First-principles data

compound & space group & system & method & remark & result \\
\hline
bixbyite In$_{2}$O$_{3}$ & - & (Mo$_{In}$ + H$_{i}$) complex, at the In site with 6 O neighbors (average distance 2.19 Å), spin moment 1 μB in the +3 charge state and 2 μB in the +2 charge state & HISS & the pair isn't bound at some charges; this method missed its lab check & (2+/3+) level relative to the valence band maximum 2.25 eV; (2+/3+) level's depth below the conduction band minimum 1.29 eV \\
monoclinic ZrO2 & P21/c & Al on Zr's site next to N on O's site, in its lowest form at each charge & DFT-HSE06 & not checked against measurements & (2+/3+) level relative to the valence band maximum 1.70 eV; pressure coefficient of ε(+3/+2) − E$_{V}$ -20 meV/GPa; pressure coefficient of E$_{C}$ − ε(+3/+2) 17 meV/GPa \\
tetragonal PbTiO$_{3}$ & P4mm, no. 99 & Pt$_{Pb}$ & DD-RSH-CAM & spin-orbit coupling matters here, and is left out; less sure for a partly filled d or f shell; a charge may not be stable & (+/4+) level relative to the valence band maximum 0.28 eV; (+/4+) level's depth below the conduction band minimum 3.58 eV \\
C & Fd$\bar{3}$m, no. 227 & (Sn$_{C}$ + V$_{C}$) complex, net magnetization 1 μB (q = +1), 2 μB (q = 0) & DFT-r2SCAN & this method missed its lab check & (0/+) level relative to the valence band maximum 0.44 eV; (0/+) level's depth below the conduction band minimum 3.91 eV \\
MgAl$_{2}$O$_{4}$ spinel & - & Rh$_{Mg}$ & G₀W₀@r²SCAN + r²SCAN relaxation energies & less sure for a partly filled d or f shell; an unsure finite-size correction; the host's gap may be too narrow; not converged with the cell's size; not checked against measurements & (2+/3+) level relative to the valence band maximum 1.20 eV \\
diamond cubic Si & Fd-3m & Au on Si's site next to Sn on Si's site, in its lowest form at each charge & DD-r²SCAN & the spin is unsure & (-/0) level relative to the valence band maximum 0.77 eV; pressure coefficient of ε(0/-1) − E$_{V}$ -2 meV/GPa; pressure coefficient of E$_{C}$ − ε(0/-1) -15 meV/GPa \\
alpha-Al2O3 & R-3c & As on O's site, net spin 1 μB at charge +2 and 0 μB at charge +1 & DD-r²SCAN & one charge is never the lowest (negative U) & (+/2+) level relative to the valence band maximum 4.07 eV; (+/2+) level's depth below the conduction band minimum 6.08 eV \\
Al2 As1 Sb1 & P$\bar{4}$m2, no. 115 & K$_{i}$, chemically ordered alloy & HSE06 + a hydrogenic model with r²SCAN's band mass & a lower state may be missing; spin-orbit coupling matters here, and is left out; this method missed its lab check & (0/+) level relative to the valence band maximum 1.32 eV; (0/+) level's depth below the conduction band minimum 0.02 eV \\